- ZrTiVN<sub>3</sub> (P3m1, no. 156), biaxially strained by -1.5% in the (11-20) plane: r²SCAN out-of-plane strain normal to (11-20) 1.200 %
- NaLi<sub>2</sub>Y<sub>3</sub>S<sub>6</sub> (C2/m, no. 12): r2SCAN-L enthalpy of formation -2.1 eV atom⁻¹
- Ag3InGa2Se6 (I-4): HSE enthalpy of formation -0.6 eV atom⁻¹
- ZnCdGe2P2As2 (C2), +1.5% shear strain between [010] and [100]: HSE average distance from each atom to its closest neighbor 2.399 angstrom, shortest Zn nearest-neighbour distance 2.417 angstrom, longest center-to-vertex distance in the Zn coordination polyhedron 2.481 angstrom